First-principles data

amorphous In-Ga-Zn oxide (In:Ga:Zn = 1:3:6), O atom (neighbours Zn at 1.91 Å (which has 4 O), Zn at 1.96 Å (4 O), Zn at 1.97 Å (4 O), Zn at 2.09 Å (5 O)), defect-free, quenched sample 4, 1 eV broadening, energy scale calibrated to ZnO's measured peak | r²SCAN with half a core hole (remark: not checked against measurements; a learned potential made the glass) | maximum cross-section σ<sub>max</sub> of the 1st of 2 O K-edge absorption peaks 1.29 Mb | O K-edge absorption cross section at the 2nd of 2 peaks 0.68 Mb
Zr in P6<sub>3</sub>/mmc, #194, O<sub>i</sub>, p(H<sub>2</sub>O) = p(H<sub>2</sub>) = 1 bar, assuming no compound formation | r²SCAN+rVV10 on rescaled r²SCAN geometries (remark: the same calculation in r2SCAN missed its lab check on heats of solution; beyond the dilute limit, so only a formal value) | common logarithm of the equilibrium O-to-host atom ratio in solid solution at 100 °C 50.3 | common logarithm of the equilibrium O-to-host atom ratio in solid solution at 400 °C 27.0 | common logarithm of the equilibrium O-to-host atom ratio in solid solution at 800 °C 16.3
ZrF<sub>4</sub> (β polymorph), (-111) surface, reaction Zr(OCH3)2* + 2 F* → Zr vacancy + ZrF2(OCH3)2(g) at a top Zr atom (originally bonded to 6 F), A = 1.80 nm² per surface cell | r²SCAN+rVV10 (remark: not checked against measurements) | desorption energy of the volatile etch product 3.19 eV
InGaZnO<sub>4</sub> with an amorphous structure, In atom (bonded to 6 O; to 5 O without the defect; 3.78 Å from the defect) at interstitial H (charge -1; as a hydroxyl; nearest metals In at 2.6 Å, Zn at 2.6 Å, Ga at 2.7 Å, Ga at 2.8 Å and In at 3.0 Å) | HSE06 on r²SCAN geometries (remark: such values missed their lab check, which had only other elements; a learned potential made the glass; metals trap two of the electrons, and in HSE06 such forms are almost never as stable as charge +1; includes a lasting rearrangement of the glass) | quadrupole coupling constant C_Q of ¹¹⁵In 302 MHz
H-covered Co(0001) (θ = 1 ML, fcc sites), surface Co atom (bonded to 3 H and 9 Co; level with the surface's top heavy atom; one of 16 alike) | PBEsol ΔSCF on r²SCAN+rVV10 geometries (remark: its calibration, in a metal, may not carry over; about the mean of a spin-split line) | binding energy of the Co 2p3/2 photoemission line (zero at the Fermi level, calibrated using one measured line) 778.29 eV
aqueous [MoO2F2(OH)]⁻, distorted trigonal bipyramidal, singlet | ωB97M-V/SMD//B3LYP-D4 with no outer waters | Mo IAO atomic charge 2.00 e | ⟨q<sub>IAO</sub>⟩ of the F ligands -0.62 e | average IAO charge per oxo ligand -0.66 e | OH ligand charge (IAO) -0.45 e | max q<sub>IAO</sub>(H) 0.404 e
amorphous oxide of In and Zn in the atomic ratio 1:5, O atom (bonded to 4 Zn; 3.39 Å from the defect) at an O vacancy (charge +2; the missing O was bonded to 4 Zn; nearest metals Zn at 1.7 Å, Zn at 2.1 Å, Zn at 2.9 Å, Zn at 2.9 Å and Zn at 3.0 Å) | LAK on r²SCAN geometries (remark: such values missed their lab check; a learned potential made the glass) | ¹⁷O C_Q -1.75 MHz
ZrO<sub>2</sub>:(Gd,Nb) in the polar Pca2₁ phase, on 3.12% and 3.12% of cation sites respectively, unstressed, disorder represented by a single Zr<sub>30</sub>GdNbO<sub>64</sub> quasirandom cell | HSE | average low-frequency dielectric constant at constant strain 25.5 | long-axis (a) static dielectric constant, strain-clamped 21.4 | ε<sub>b</sub> at fixed strain (static) 27.7 | ε<sub>33</sub>^S (static, polar axis c) 27.6
fourth transition state in the aqueous cleavage of the Si-O bond of Si(OSiH3)(OH)2-OSiH3 (a cluster model of SiO2) by HF with HCl, 3 further explicit waters, etchant at 1 mol/L, its parts already together, associative path; at this point: Si-O breaks | ωB97M-V/SMD//B3LYP-D4 | Wiberg bond index (WBI) for the Si-O bond to the departing group 0.22 | IAO charge on the central Si atom 1.95 e | IAO partial charge of the leaving oxygen atom -0.86 e
BeO in P6<sub>3</sub>mc, #186, IDB* configuration of the (10-10) inversion domain boundary, compressed by 3% perpendicular to the plane, with the work term for that constant stress included | LDA on r²SCAN geometries (remark: not checked against measurements) | planar fault energy 281 mJ/m²
rutile-structured TiO<sub>2</sub> with 2 gallium substituted for titanium and 1 missing oxygen atom per 8 formula units, single-domain (110) thin film coherent with SnO<sub>2</sub>, at 0 K and constant strain, energetically preferred among sampled configurations, P1 structure, axes a ≤ b of the rutile parent cell | GGA-PBEsol (remark: the same calculation in r2SCAN+rVV10 missed its lab check; for one orientation of the dopants; the cell is polar, so this may be a frozen ferroelectric's response; undoped rutile TiO2 comes out much too soft) | out-of-plane ε<sub>r</sub> between E = −1 and +1 MV/cm 34.7 | out-of-plane induced polarization at 1 MV/cm (stiffer sense) 2.98 μC cm⁻² | out-of-plane energy storage density at 1 MV/cm (stiffer polarity) 1.48 J/cm³
aqueous complexation reaction [WO(O<sub>2</sub>)<sub>2</sub>(OH)<sub>2</sub>]²⁻ + H<sub>2</sub>O<sub>2</sub> = [WO(O<sub>2</sub>)<sub>3</sub>]²⁻ + 2 H<sub>2</sub>O, ligand, in any protonation state: peroxide | PBE0-D3(BJ)/SMD//B3LYP-D4 with no outer waters (remark: not checked against measurements, and ωB97M-V/SMD's mean absolute error on binding constants is 8.1 log units) | log K value for the reaction at 25 °C 5.9